DFT results

Cs2Lu2Bi2S (space group I4/mmm), neutral S vacancy, 35-atom cell by r2SCAN -> average outward movement of the atoms coordinating the defect site -0.073 Å, maximum host-atom displacement 0.073 Å
Hf2MoTi2S5Se5 (space group Cm) by r2SCAN+rVV10 -> volume per atom 22.0 A^3/atom
(0001) MnNi₉Pt₂ surface (space group P3̄m1), 12.4 Å thick film by PBEsol -> WF 5.25 eV
Mo₂Pd₂TiV (space group Imma) by SevenNet-0 (machine-learned potential) -> heat of formation -0.36 eV/atom